Computed values

crystal, case, theory, remark, silicon Bader charge [e]
Si on Ru's site in a stack of amorphous Al2O3 between Ru(0001) electrodes, "in the electrode's outer plane at interface 1, at a site bonded to 1 O + 9 Ru, 10.5×10¹³ per cm²", LAK, one site in one model, 0.96